Computed values

Formula  Symmetry  Case  Theory  Result
AgBiO2  P21/m  at 300 K  r2SCAN+rVV10  median group velocity v_g of the heat carriers in the direction of maximum thermal conductivity 1.6 km s⁻¹; median lifetime of heat-carrying phonons along the direction of highest thermal conductivity 16 ps
CsGdZnTe₃  Cmcm  300 K  r2SCAN+rVV10  median velocity of phonons carrying heat along the worst-conducting direction 0.74 km s⁻¹; τ_median of heat carriers along the axis of smallest κ 15 ps
Rb₂UO₄ (rubidium monouranate)  I4/mmm  600 K  r2SCAN meta-GGA  median velocity of phonons carrying heat along the worst-conducting direction 2.3 km s⁻¹; τ_median of heat carriers along the axis of smallest κ 2.6 ps
NaAsS₂  P2₁/c  300 K  r2SCAN meta-GGA  median group velocity v_g of the heat carriers in the direction of maximum thermal conductivity 1.7 km s⁻¹; median lifetime of heat-carrying phonons along the direction of highest thermal conductivity 6.2 ps
SrPtTeO₆  P312  600 K  r2SCAN meta-GGA  median velocity of phonons carrying heat along the worst-conducting direction 1.5 km s⁻¹; τ_median of heat carriers along the axis of smallest κ 8.6 ps
4H-tin(IV) sulfide  P6₃mc  300 K  r2SCAN+rVV10  median group velocity v_g of the heat carriers in the direction of maximum thermal conductivity 2.5 km s⁻¹; median lifetime of heat-carrying phonons along the direction of highest thermal conductivity 16 ps
KAgNpS₃  Cmcm  300 K  r2SCAN meta-GGA  median group velocity v_g of the heat carriers in the direction of maximum thermal conductivity 1.5 km s⁻¹; median lifetime of heat-carrying phonons along the direction of highest thermal conductivity 10 ps
Te₂O₅ (tellurium pentoxide)  P2₁  600 K  r2SCAN meta-GGA  median velocity of phonons carrying heat along the worst-conducting direction 1.4 km s⁻¹; τ_median of heat carriers along the axis of smallest κ 8.5 ps
CaP₂S₆  C2/c  300 K  r2SCAN meta-GGA  median velocity of phonons carrying heat along the worst-conducting direction 1.7 km s⁻¹; τ_median of heat carriers along the axis of smallest κ 5.3 ps
BaMn2O(PO4)2  C2  at 600 K  r2SCAN+U  median group velocity v_g of the heat carriers in the direction of maximum thermal conductivity 2.1 km s⁻¹; median lifetime of heat-carrying phonons along the direction of highest thermal conductivity 1.9 ps
GeAsTe  Pnna  300 K  r2SCAN+rVV10  median group velocity v_g of the heat carriers in the direction of maximum thermal conductivity 1.3 km s⁻¹; median lifetime of heat-carrying phonons along the direction of highest thermal conductivity 22 ps
WMo₃Se₈  P6̄m2  600 K  r2SCAN+rVV10  median velocity of phonons carrying heat along the worst-conducting direction 1.4 km s⁻¹; τ_median of heat carriers along the axis of smallest κ 69 ps
Sr₃P₃N₇  P2/c  300 K  r2SCAN meta-GGA  median velocity of phonons carrying heat along the worst-conducting direction 2.3 km s⁻¹; τ_median of heat carriers along the axis of smallest κ 15 ps
NaDySe₂  R3̄m  300 K  r2SCAN+rVV10  median velocity of phonons carrying heat along the worst-conducting direction 1.1 km s⁻¹; τ_median of heat carriers along the axis of smallest κ 12 ps
YZnAsO  P4/nmm  600 K  r2SCAN meta-GGA  median group velocity v_g of the heat carriers in the direction of maximum thermal conductivity 2.1 km s⁻¹; median lifetime of heat-carrying phonons along the direction of highest thermal conductivity 2.1 ps
1T-platinum(IV) selenide  -  600 K  r2SCAN+rVV10  median velocity of phonons carrying heat along the worst-conducting direction 0.68 km s⁻¹; τ_median of heat carriers along the axis of smallest κ 20 ps